Simulation summary

crystal; system; theory; remark; initial-state energy relative to the isolated neutral dangling bond and gas-phase H₂S [eV]; energy of the transition state with respect to the neutral dangling bond plus free H₂S [eV]; relative energy of the final state (zero: separated neutral dangling bond and H₂S gas molecule) [eV]
SiO₂ on strained Si₀.₇₅Ge₀.₂₅(001), lattice-matched in-plane to Si; Si dangling bond (backed by two Si and one Ge, a centre of the Pb family) near the interface, 0.9 Å into the Si0.75Ge0.25 from interface 1, total charge 0, reaction: Si• + H2S → Si-SH + H; HSE06; "one path at one site in one model; the bonds that change differ from those named; the released atom ends up bonded, not free; an end point may not be fully relaxed; not checked against measurements"; 0.65; 1.08; 0.23